{"formula": "AlCo", "sg": "Pm-3m", "case": "free-standing 0.8 nm thick (110) film, 4-atomic-layer slab, ordered Cl adsorption on the top side at a coverage of 8.9 × 10¹⁴ atoms/cm², conduction along [1-10] at 300 K", "xc": "GGA-PBEsol", "remark": "not checked against measurements; the adsorbed atoms are so close that they probably repel and overlap", "ballistic conductance normalised to width [G₀/nm]": 3.52, "Sharvin conductance per unit area [×10¹⁵ S/m²]": 0.341, "conductance per unit cross section relative to bulk in the ballistic limit": 0.782, "conductivity ratio σ/σ_bulk assuming equal, constant relaxation times": 0.309, "G_bal/G_bal,clean along the same crystal direction": 0.610}
{"formula": "the first transition state in the aqueous cleavage of the Si-O bond of Si(CH3)(OH)2-OSiH3 (a cluster model of a low-k organosilicate) by NH2O⁻", "case": "3 further explicit waters, etchant at 1 mol/L, associative path; at this point: Si-O forms", "xc": "ωB97M-V/SMD//B3LYP-D4", "Si-O Wiberg bond order (bond to the leaving group)": 0.60, "IAO charge on the central Si atom [e]": 1.77, "IAO charge on the leaving O [e]": -1.04, "forming-bond Si–O Wiberg index": 0.25}
{"formula": "HfAl3", "sg": "I4/mmm", "case": "interstitial O atom (O_i), D0₂₂ phase", "xc": "RPBE + defect scattering theory", "remark": "not checked against measurements; another form has nearly the same energy", "isotropic average of the dilute-limit defect resistivity per at.% [μΩ cm per at.%]": 21.5}
{"formula": "gas-phase reaction Ru(PhEt)(cod) → Ru(cod) + PhEt", "case": "PhEt: ethylbenzene, cod: 1,5-cyclooctadiene", "xc": "ωB97M-V//PBE0-D3(BJ)", "remark": "not checked against measurements; unsure, as CCSD(T) disagrees", "bond-breaking enthalpy at 298 K [kJ/mol]": 258.4, "Gibbs free energy of reaction at 298 K and 1 bar [kJ/mol]": 197, "Gibbs free energy of reaction at 500 K and 1 bar [kJ/mol]": 155, "Gibbs free energy of reaction at 700 K and 1 bar [kJ/mol]": 114}
{"formula": "bare Rh(111)", "case": "O atom (in MoO2; bonded to Mo) of the adsorbed product of the step MoO2Cl* → MoO2* + Cl* (earlier: MoO2Cl2 dissociates at its bond to Cl), coverage 1.01 per nm²", "xc": "r²SCAN on r²SCAN+rVV10 geometries", "remark": "the product may have lower forms", "net Bader charge of the oxygen atom in the ground state [e]": -0.84, "final-state Bader charge of O, including the core-hole charge [e]": -0.61, "gain in QTAIM electron population of the adsorbate due to the core hole (exaggerates the charge transfer)": 0.92}
{"formula": "Si(100)-(2×1), with one H on each dimer atom, carrying the product of MoO2Br2 → MoOBr2(H)* + O* (with what it took from the surface in brackets)", "case": "reaction MoHOBr2* + H2 → MoH2Br2(OH)*, lateral cell area: 1.18 nm²", "xc": "optB88-vdW//r²SCAN+rVV10", "remark": "not checked against measurements; a higher saddle may lie on the way", "activation barrier from the adsorbed state [eV]": 1.58, "transition-state energy relative to the separated reactants [eV]": 1.50}
{"formula": "ZnO", "sg": "P63mc", "case": "inclusion of four cubically stacked layers on (0001), upper and lower faces combined", "xc": "LDA on r²SCAN geometries", "change in electron potential energy across the fault in the direction of the cation face [eV]": -0.291}
{"formula": "an isolated pair of neutral Ga and Hf atoms", "case": "lowest electronic state found, relative to the separate atoms", "xc": "scalar-relativistic PBE0", "remark": "not checked against measurements; lacks spin-orbit coupling, which matters here", "two-body interaction energy at 1 Å separation [eV]": 167.0, "two-body interaction energy at 1.1 Å separation [eV]": 105.9, "two-body interaction energy at 1.2 Å separation [eV]": 68.01, "two-body interaction energy at 1.3 Å separation [eV]": 44.02, "two-body interaction energy at 1.4 Å separation [eV]": 28.58, "two-body interaction energy at 1.5 Å separation [eV]": 18.59}